monoclinic C12H10S2 (P2_1/c) by HISS -> calculated smallest direct gap 3.308 eV
PuAl3 (Pm-3m) by mBEEF -> density of states within about 0.4 eV of the Fermi level 0.965 states/eV per atom, largest spin moment on one atom 5.408 μB
trigonal NbTa2SiC4 (P3m1) by r²SCAN -> density of states within about 0.2 eV of the Fermi level 0.316 states/eV per atom, shear modulus (Hill average) 85.67 GPa, Young's modulus (Hill average) 226.6 GPa, elastic constant C11 353.6 GPa, elastic constant C12 131.3 GPa, elastic constant C13 152.5 GPa
rhombohedral Ti-Fe compound Ti6Fe7 (R-3m) by MACE-MPA-0 (machine-learned potential) -> elastic constant C44 40.03 GPa, Poisson's ratio (Hill average) 0.344, longitudinal speed of sound in a polycrystal 5.613 km/s, transverse speed of sound in a polycrystal 2.737 km/s, elastic Debye temperature 384.3 K